Computed values

With DFT (r2SCAN), we obtain for tetragonal yttrium palladium silicide (YPd₅Si) [P4/mmm] a formation energy of -0.8 eV/atom.

With DFT (r2SCAN), we obtain for orthorhombic intermetallic Ca₂Cu₂Zn [Immm] a formation energy of -0.2 eV/atom.

Calculations on monoclinic C₅H₈NO₃PS [P2₁/c] with r2SCAN+rVV10 yield a formation energy of -0.6 eV/atom.

With r2SCAN+rVV10, we obtain for Rb2UPuS4 [P2/m] a formation energy of -1.9 eV/atom.